{"compound": "gadolinium sesquichloride", "space_group": "C2/m", "method": "r2SCAN+rVV10", "distance to the next valence band of its spin [eV]": 0.24}
{"compound": "Ba2EuPuO6", "space_group": "P21/c", "method": "r²SCAN", "distance to the next valence band of its spin [eV]": 0.00}